DFT-PBEsol run on MnNi2Ga3 in P4/mmm, (110) surface, 5.8 Å film finished: total magnetic moment per atom = 0.53 μB per atom
DFT-HSE06 run on FeCuO3 in R-3, (0001) surface, 4.5 Å film (remark: not the ground state) finished: total magnetic moment per atom = 0.60 μB per atom
DFT-PBEsol run on NiCu4Al2 in R3m finished: softest optical mode frequency at q = 0 (negative if unstable) = 58.28 cm⁻¹
DFT (LDA) run on Mg2Cu5Ga4 in #69 finished: density of states within about 0.4 eV of the Fermi energy = 0.262 states/eV per atom
r²SCAN+SOC run on Y6N5F in #12, (010)-oriented surface, 5.2 Å thick film finished: E_surf = 2.97 J m-2
SCAN+rVV10 run on SrCaZnP2 in #36, (100)-oriented surface, 8.2 Å thick film finished: ionization energy = 3.83 eV
DFT-r2SCAN run on SrV2O6 in #12, (010)-oriented surface, 7.3 Å thick film finished: E_surf = 0.59 J m-2
PET-OMat-S (machine-learned potential) run on Rh3Co in #194, neutral Rh antisite on the Co site, 24-atom host supercell, Co-rich regime finished: E_f = 0.03 eV
DFT-PBEsol run on Ca2Cu3Zn in #194, (10-10)-oriented surface, 13.8 Å thick film finished: E_vac − E_F = 2.64 eV
PBEsol+D3(BJ) run on Li2CaMgCl6 in #146, Ag-on-Mg substitution, substituted fraction x = 1/4 finished: total magnetic moment per cell = 1 μ_B, highest spin magnetic moment among all atomic sites = 0.332 μ_B
DFT-HSE06 run on SnZnTe2, neutral vacancy on the Te sublattice (next to 3 Zn) in a sheet, 36-atom supercell finished: calculated widest DOS gap near the Fermi level E_F = 1.160 eV, calculated ε(lowest unoccupied) − ε(highest occupied) = 0.512 eV
SevenNet-l3i5 (machine-learned potential) run on TiMoAl6 in P4/mmm, Si substituting for Al (next to 8 Al and 4 Ti), 1 in 24 finished: ΔE_sub = -0.01 eV